{"compound": "hexagonal InN", "space_group": "P63mc", "system": "C solute atom at an N lattice site near the I2 SF on (0001), charge -1", "method": "PBEsol on r2SCAN geometries", "remark": "not checked against measurements", "dopant segregation energy at the site closest to the fault plane, taken from the side of the polar fault with the lower dopant energy, negative values meaning segregation is favored [eV]": 0.062, "dopant segregation energy at the most favorable site near the fault, taken from the side of the polar fault with the lower dopant energy, negative values meaning segregation is favored [eV]": -0.009}
{"compound": "Sn_Si defect in the topmost plane of the Si-terminated (011) surface of IrSi", "system": "axes b < a < c", "method": "RPBE on rescaled rev-vdW-DF2 geometries", "remark": "the same calculation in rev-vdW-DF2 missed its lab check on pure metals; reference state: a whole plane shifted sideways, so it may depend on the slab's size", "segregation energy E_seg with respect to the same type of site at a depth of 4.5 Å (negative if this site is favoured) [eV]": -1.24}
{"compound": "cubic GaSb", "space_group": "F-43m", "system": "Zn substituting for Ga at the (110) antiphase boundary, charge -1", "method": "HSE06 on r2SCAN geometries (VASP)", "remark": "not checked against measurements", "E_seg at the site nearest the fault plane, negative for binding [eV]": 0.229, "ΔE_seg (most favorable site near the fault, negative = segregation favored) [eV]": -0.023}
{"compound": "hexagonal Ru", "space_group": "P63/mmc", "system": "Hf substituting for Ru at the (10-12) coherent twin boundary", "method": "r²SCAN", "remark": "not checked against measurements", "ΔE_seg (smaller-volume site in the fault plane, negative = segregation favored) [eV]": 0.235, "ΔE_seg (most favorable site near the fault, negative = segregation favored) [eV]": -0.911}
{"compound": "Al", "space_group": "Fm-3m", "system": "Rh on Al's site at the intrinsic stacking fault on (111)", "method": "r2SCAN (VASP)", "remark": "not checked against measurements; the reference site may not be converged", "E_seg at the site nearest the fault plane, negative for binding [eV]": 0.075, "ΔE_seg (most favorable site near the fault, negative = segregation favored) [eV]": -0.060}
{"compound": "cubic Pt", "space_group": "Fm-3m", "system": "Cr_Pt at the (111) intrinsic stacking fault", "method": "r²SCAN", "remark": "not checked against measurements", "E_seg at the site nearest the fault plane, negative for binding [eV]": 0.040, "ΔE_seg (most favorable site near the fault, negative = segregation favored) [eV]": -0.034}
{"compound": "Ga replacing one Ni atom at a depth of 0.7 Å in Ni-terminated δ-Ni2Si(100)", "system": "axes b < a < c, Ga relaxes off the site", "method": "rev-vdW-DF2", "remark": "this method missed its lab check on pure metals; reference state: a host atom moved far off its site", "segregation energy E_seg with respect to the same type of site at a depth of 3.8 Å (negative if this site is favoured) [eV]": -1.19}
{"compound": "W_Sc defect in the topmost plane of the Sc-terminated (010) surface of ScSi", "system": "axes c < a < b", "method": "rev-vdW-DF2", "remark": "this method missed its lab check on pure metals; reference state: run without spin, though it may be magnetic", "segregation energy E_seg with respect to the same type of site at a depth of 4.8 Å (negative if this site is favoured) [eV]": 0.52}